Calculated properties

## AgZn4Ga in F-43m
r2SCAN meta-GGA results
permittivity at 633 nm (ε1): -32
permittivity at 633 nm (ε2): 34

## hexagonal PdZn₂In in P6₃/mmc, hexagonal
r2SCAN meta-GGA results
permittivity at 633 nm (ε1): 0.66
permittivity at 633 nm (ε2): 28

## tetragonal HfTa₂Si₂ in P4/mbm, tetragonal
r2SCAN meta-GGA results
permittivity at 633 nm (ε1): 3.2
permittivity at 633 nm (ε2): 25

## Y5RuAu4 in P4/mmm
r2SCAN meta-GGA results
permittivity at 633 nm (ε1): -3.0
permittivity at 633 nm (ε2): 9.8

## trigonal ZrCu₂P₂ in P3̄m1, trigonal
r2SCAN meta-GGA results
permittivity at 633 nm (ε1): 9.5
permittivity at 633 nm (ε2): 15

## orthorhombic La₂Cu₃Zn₅ in Ibam, orthorhombic
r2SCAN meta-GGA results
permittivity at 633 nm (ε1): -10
permittivity at 633 nm (ε2): 16

## orthorhombic Hf₃AuC in Cmcm, orthorhombic
r2SCAN meta-GGA results
permittivity at 633 nm (ε1): -1.5
permittivity at 633 nm (ε2): 18

## tetragonal MnAl in P4/nmm, tetragonal
r2SCAN meta-GGA results
permittivity at 633 nm (ε1): -4.7
permittivity at 633 nm (ε2): 17

## tetragonal PaCuPO in P4/nmm, tetragonal
r2SCAN meta-GGA results
permittivity at 633 nm (ε1): 14
permittivity at 633 nm (ε2): 14

## monoclinic BiMoS in C2/m, monoclinic
r2SCAN+rVV10 results
permittivity at 633 nm (ε1): 12
permittivity at 633 nm (ε2): 18

## ZnSc4N2S in P-6m2
r2SCAN meta-GGA results
permittivity at 633 nm (ε1): 2.3
permittivity at 633 nm (ε2): 7.2

## orthorhombic SrCuSn₃ in Cmcm, orthorhombic
r2SCAN meta-GGA results
permittivity at 633 nm (ε1): -3.8
permittivity at 633 nm (ε2): 19

## tetragonal Y₂Ni₃AgGe₄ in P4̄m2, tetragonal
r2SCAN meta-GGA results
permittivity at 633 nm (ε1): -2.1
permittivity at 633 nm (ε2): 12

## omega-FeCu₂Al₇
r2SCAN meta-GGA results
permittivity at 633 nm (ε1): 8.3
permittivity at 633 nm (ε2): 37

## tetragonal ZrCoBN in P4/nmm, tetragonal
r2SCAN meta-GGA results
permittivity at 633 nm (ε1): 9.1
permittivity at 633 nm (ε2): 17

## orthorhombic CaLaPtAu in Amm2, orthorhombic
r2SCAN meta-GGA results
permittivity at 633 nm (ε1): 0.96
permittivity at 633 nm (ε2): 6.8

## L10 PtCd
r2SCAN meta-GGA results
permittivity at 633 nm (ε1): -5.9
permittivity at 633 nm (ε2): 15

## monoclinic Ag₃Sn₄ in C2/m, monoclinic
r2SCAN meta-GGA results
permittivity at 633 nm (ε1): -23
permittivity at 633 nm (ε2): 20

## orthorhombic Ta₅Ga in Cmmm, orthorhombic
r2SCAN meta-GGA results
permittivity at 633 nm (ε1): -0.88
permittivity at 633 nm (ε2): 26

## trigonal KYCu₂Sb₂ in P3̄m1, trigonal
r2SCAN+rVV10 results
permittivity at 633 nm (ε1): 8.6
permittivity at 633 nm (ε2): 15

## hexagonal Zr₄N₃S in P6₃/mmc, hexagonal
r2SCAN meta-GGA results
permittivity at 633 nm (ε1): -12
permittivity at 633 nm (ε2): 25

## monoclinic La₆SiP₂Te₃ in C2/m, monoclinic
r2SCAN+rVV10 results
permittivity at 633 nm (ε1): 6.5
permittivity at 633 nm (ε2): 3.8

## tetragonal LaPt₂AuSi in P4/nmm, tetragonal
r2SCAN meta-GGA results
permittivity at 633 nm (ε1): -1.2
permittivity at 633 nm (ε2): 9.1

## MnCuAuGa in F-43m
r2SCAN meta-GGA results
permittivity at 633 nm (ε1): -6.2
permittivity at 633 nm (ε2): 10